First-principles data

Task: estimate the DFT (LDA) result for a sheet of MoReS4 (space group Cm) (1 layer).
Answer: density of states within about 0.2 eV of the Fermi level 0.482 states/eV per atom

Q: What does DFT-r2SCAN give for the (010) surface of ordered NiGe$_{0.5}$Si$_{0.5}$ (space group Pmc2$_1$, #26) (11.5 Å thick layer)?
A: The density of states within about 0.2 eV of the Fermi level is 0.487 states/eV per atom.

Q: What does DFT-PBE give for the (110) surface of zincblende CoN (4.5 Å thick layer)?
A: The density of states within about 0.2 eV of the Fermi level is 0.692 states/eV per atom.

Task: estimate the DFT-PBEsol result for the (110) surface of Mn1 Zn1 (space group Pm$\bar{3}$m, #221) (4.2 Å thick layer).
Answer: density of states within about 0.2 eV of the Fermi level 1.371 states/eV per atom and largest spin moment on one atom 3.002 μB

Task: estimate the DFT-PBEsol result for the (11$\bar{2}$0) surface of Fe1 Ni1 (space group P$\bar{6}$m2, #187) (4.9 Å thick layer).
Answer: density of states within about 0.2 eV of the Fermi level 0.969 states/eV per atom and largest spin moment on one atom 2.899 μB

Q: What does DFT-PBE give for the (010) surface of B3 N2 P1 (space group Cm, #8) (5.3 Å thick layer)?
A: The density of states within about 0.2 eV of the Fermi level is 0.050 states/eV per atom.

Q: What does DFT-PBE give for the (001) surface of Co1 Fe1 Ni1 (space group P2/m, #10) (18.4 Å thick layer)?
A: The density of states within about 0.2 eV of the Fermi level is 0.870 states/eV per atom, the spin polarisation near the Fermi level is -63.38 % and the largest spin moment on one atom is 2.788 μB.

Q: What does DFT-PBEsol give for the (100) surface of Ca2 Ge1 Pd2 (space group Fdd2, #43) (7.4 Å thick layer)?
A: The density of states within about 0.2 eV of the Fermi level is 0.658 states/eV per atom.

Q: What does DFT (LDA) give for an atomically thin sheet of Mo1 Se1 Te1 (space group Pm, #6) (2-layer)?
A: The density of states within about 0.2 eV of the Fermi level is 0.314 states/eV per atom.

Q: What does optB88-vdW give for the (110) surface of C1 Nb2 Si1 (space group P4/mmm, #123) (9.7 Å thick layer)?
A: The density of states within about 0.2 eV of the Fermi level is 0.528 states/eV per atom.

Q: What does DFT-r2SCAN give for a (0001) film of Al (about 12 Å thick, with Cu for the outermost Al) (remark: doubtful)?
A: The density of states within about 0.2 eV of the Fermi level is 0.313 states/eV per atom.

Task: estimate the DFT-PBE result for the (100) surface of Ge2 Nb1 Si2 Ti1 (space group C2, #5) (6.5 Å thick layer).
Answer: density of states within about 0.2 eV of the Fermi level 0.568 states/eV per atom

Task: estimate the DFT (LDA) result for the (0001) surface of rhombohedral Bi (space group R-3m) (15.5 Å film).
Answer: density of states within about 0.2 eV of the Fermi level 0.133 states/eV per atom

Q: What does DFT-PBEsol give for In3 K1 (space group Fm$\bar{3}$m, #225) (remark: doubtful)?
A: The density of states within about 0.2 eV of the Fermi level is 0.204 states/eV per atom and the mean Fermi velocity is 7.105 10⁵ m/s.

Task: estimate the DFT-PBEsol result for a sheet of 3R-NbSe2 (space group R3m) (3 layers).
Answer: density of states within about 0.2 eV of the Fermi level 0.843 states/eV per atom

Q: What does DFT-PBEsol give for the (11$\bar{2}$0) surface of Hg2 La1 (space group P6/mmm, #191) (5.0 Å thick layer)?
A: The density of states within about 0.2 eV of the Fermi level is 1.386 states/eV per atom.

Task: estimate the DFT (LDA) result for the (001) surface of Mo1 Si6 Ti2 (space group C222, #21) (6.5 Å thick layer).
Answer: density of states within about 0.2 eV of the Fermi level 0.896 states/eV per atom

Q: What does DFT-r2SCAN give for the (010) surface of Fe2 Ni1 (space group Immm, #71) (5.1 Å thick layer)?
A: The density of states within about 0.2 eV of the Fermi level is 0.980 states/eV per atom, the spin polarisation near the Fermi level is -68.93 % and the largest spin moment on one atom is 3.097 μB.

Q: What does rVV10 give for an atomically thin sheet of Nb1 Te4 W1 (space group Cm, #8) (3-layer)?
A: The density of states within about 0.2 eV of the Fermi level is 0.546 states/eV per atom.

Q: What does DFT (LDA) give for CoPtGeSi (space group P21)?
A: The density of states within about 0.2 eV of the Fermi level is 0.383 states/eV per atom.

Task: estimate the DFT-PBEsol result for the (10$\bar{1}$0) surface of hcp Ru (space group P6$_3$/mmc, #194) (4.7 Å thick layer).
Answer: density of states within about 0.2 eV of the Fermi level 1.435 states/eV per atom

Q: What does r²SCAN+rVV10 give for the (100) surface of Ba3Al2Si2 (space group Immm) (6.4 Å film)?
A: The density of states within about 0.2 eV of the Fermi level is 0.585 states/eV per atom.

Task: estimate the WC result for the (10$\bar{1}$0) surface of Ag1 Al1 (space group P$\bar{3}$m1, #164) (7.7 Å thick layer) (remark: doubtful).
Answer: density of states within about 0.2 eV of the Fermi level 0.308 states/eV per atom

Task: estimate the DFT-PBE result for Al2 Cu1 (space group C2/m, #12).
Answer: density of states within about 0.2 eV of the Fermi level 0.298 states/eV per atom